Simulation summary

1. Pb3Si3N8 (P-6): PBE average volume per atom 14.2 Å3/atom
2. H-phase AlNTi$_{2}$: WC average DOS within approximately ±0.4 eV of the Fermi level 0.448 states/eV per atom
3. TiMoTe4 (C2/m), sheet, 2 layers: LDA E$_{vac}$ − E$_{F}$ 5.31 eV
4. thortveitite-type Ge$_{2}$In$_{2}$O$_{7}$(110), d$_{slab}$ = 16.0 Å: HSE06@PBE calculated minimum direct energy gap 3.361 eV [experimental value: bulk Ge2In2O7 (C2/m): band gap = 4.43 eV]
5. GaInS$_{3}$(11-20) (R3c, rhombohedral), d$_{slab}$ = 9.5 Å: PBEsol avg. NN distance r$_{NN}$ 2.341 Å, slab thickness d between the centres of the outermost atoms 9.422 Å, smallest interatomic separation 2.238 Å
6. CrMo3FeCoB4 (Pm): SevenNet-l3i5 (machine-learned potential) formation energy -0.41 eV per atom
7. HfSeSi(100) (P4/nmm, tetragonal), d$_{slab}$ = 3.6 Å: PBEsol γ$_{surf}$ 1.17 J m-2
8. Tl (P63/mmc), (0001) surface, 8.3 Å film: PBEsol average DOS within approximately ±0.2 eV of the Fermi level 0.826 states/eV per atom
9. AlO$_{3}$Sc (R3c, rhombohedral): PBE total (electronic + ionic) dielectric constant 16.2
10. CNa (I4$_{1}$/acd, tetragonal): PBEsol lattice parameter a 6.718 Å, c 12.50 Å [experimental value: a = 6.756, c = 12.688 Å (tetragonal)]
11. YInN2 (R-3m), C substituting for N, 1 in 14: PBEsol total magnetization of the cell 0.998 μB, largest atomic spin magnetic moment 0.242 μB
12. GeSiO4 (I41md), (110) surface, 6.5 Å film: HSE06@PBE calculated minimum direct energy gap 4.835 eV